Calculated properties

Task: estimate the r²SCAN+rVV10 result for a dilute fluorine dopant on an oxygen site (F_O) in α-SnO.
Answer: ΔH_soln (at solute saturation) 0.74 eV, volume difference relative to the pure host -3.5 Å³ per solute atom and strongest solute–vacancy binding energy among neighboring sites 1.19 eV

Q: What does r2SCAN meta-GGA give for S at infinite dilution in rock salt HfN (Fm-3m) (remark: it replaces N)?
A: The ΔH_soln (at solute saturation) is 2.66 eV and the volume difference relative to the pure host is 10.8 Å³ per solute atom.